compound & symmetry & method & result \\
\hline
BiNi2TiO6 & R3 & r2SCAN+U+rVV10 & density 7.05 g/cm³; energy above competing phases 90 meV/atom \\
tetragonal Sc-Co-Al compound ScCo$_{4}$Al$_{8}$ & I4/mmm & DFT-r2SCAN & formation energy -0.46 eV per atom \\
Al5Sb4P & Cc & r2SCAN+rVV10 & density 3.99 g/cm³; energy above competing phases 31 meV/atom; cohesive energy 3.65 eV/atom \\
orthorhombic Mn-Pd-Zn compound Mn$_{4}$Pd$_{3}$Zn & Pmmm & DFT-r2SCAN & theoretical band gap 0.00 eV \\